First-principles data

La<sub>2</sub>SeF<sub>2</sub>Cl<sub>2</sub> in R-3m, +2.4% uniaxial strain along [1-100] by HSE06+D3(BJ) => calculated band gap 3.65 eV